{"compound": "triclinic GaAlBAs₂P", "space_group": "#1", "system": "P1 ordering, 56% unlike pairs", "method": "PET-OMat-S+D3(BJ) (machine-learned potential)", "enthalpy of formation [eV atom⁻¹]": -0.14}
{"compound": "tetragonal SrMnSi", "space_group": "#129", "method": "DFT-r2SCAN", "remark": "doubtful: it includes the strain energy of another functional's geometry", "enthalpy of formation [eV atom⁻¹]": -0.33}
{"compound": "cubic Fe₃CoN₄", "space_group": "#215", "method": "PET-OMat-S (machine-learned potential)", "enthalpy of formation [eV atom⁻¹]": -0.16}
{"compound": "monoclinic Sr₂Hf₂ZrO₈", "space_group": "#12", "method": "MACE-MPA-0 (machine-learned potential)", "enthalpy of formation [eV atom⁻¹]": -3.50}
{"compound": "tetragonal LuOBiS₂", "space_group": "#129", "method": "r2SCAN+D3(BJ)", "enthalpy of formation [eV atom⁻¹]": -1.93}
{"compound": "Pb2SnS3", "space_group": "Pmmn", "method": "DFT (LDA)", "enthalpy of formation [eV atom⁻¹]": -0.58}
{"compound": "rhombohedral MgScInSiO₆", "space_group": "#146", "method": "MACE-MPA-0 (machine-learned potential)", "enthalpy of formation [eV atom⁻¹]": -2.73}
{"compound": "orthorhombic PtCu₃Al", "space_group": "#44", "method": "vdW-DF-cx", "enthalpy of formation [eV atom⁻¹]": -0.34}